DFT results

r²SCAN run on In2Al2N3Sb (Pmm2, orthorhombic) finished: volume = 18.1 Å³/atom
LDA run on ordered Rb0.5K2.5P (P3m1, trigonal), -1.5% biaxial strain parallel to (0001) finished: volume = 31.9 Å³/atom